{"formula": "Li4Si2Se3S3", "sg": "P1", "xc": "r²SCAN", "cell volume per atom [Å3/atom]": 21.3}
{"formula": "SnZn8Sr4GeSi6", "sg": "I-42m", "xc": "PBEsol", "cell volume per atom [Å3/atom]": 19.4}